First-principles data

PBE+D3(BJ) run on InGe2TaTe8 (space group Cm) finished: lattice constant a = 15.31 Å, lattice constant b = 3.918 Å, lattice constant c = 11.30 Å, density = 7.178 g/cm³, mean distance to the nearest neighbour = 2.755 Å, β of the conventional cell = 93.92 °
DFT (LDA) run on Li8PbO6 (octalithium plumbate) (space group R-3) finished: theoretical smallest direct gap = 2.242 eV
PET-MAD-S 1.6+D3(BJ) (machine-learned potential) run on HfSnO4 (hafnium tin oxide) (space group Cmmm), -2.4% [001] uniaxial strain finished: volume = 12 Å³ per atom
PET-OMat-S (machine-learned potential) run on ScGaAl2N4 (space group P4mm), -2% uniaxial strain along [100] finished: energy relative to the unstrained cell = 5.077 meV/atom, uniaxial stress, positive in tension = -8.502 GPa
DFT-PBEsol run on TaWMoP3 (tantalum tungsten molybdenum phosphide) (space group P-6) finished: resistivity times mean free path, ρλ (along c) = 16.88 10⁻¹⁶ Ω m²
DFT-PBEsol run on ordered Cd0.2Hg0.4Zn0.4Te (space group Imm2), +1.5% [100] uniaxial strain (remark: without LO-TO splitting) finished: highest zone-center phonon frequency = 175 cm⁻¹
DFT (LDA) run on CoAg intermetallic (space group P-6m2), -1.2% [11-20] uniaxial strain finished: mean transverse strain = 0.424 %
DFT-r2SCAN run on ordered Si0.125Ge0.875 (space group P-43m) finished: volume = 23 Å³ per atom
r2SCAN+rVV10 run on ReMoO6 (rhenium molybdenum oxide) (space group P4/mmm) finished: theoretical band gap = 0.0 eV
PET-OMat-S (machine-learned potential) run on TaNbCN (space group P3m1) finished: bulk modulus = 301 GPa
MACE-MPA-0+D3(BJ) (machine-learned potential) run on ordered Mg0.75Cd0.25O (space group Pm-3m), -1% biaxial strain parallel to (111) finished: energy relative to the unstrained cell = 2.103 meV/atom, mean in-plane stress, positive in tension = -3.226 GPa
rev-vdW-DF2 run on FeB-type hafnium monosilicide, -3% biaxial strain parallel to (001) finished: density of states within about 0.2 eV of the Fermi level = 0.244 states/eV per atom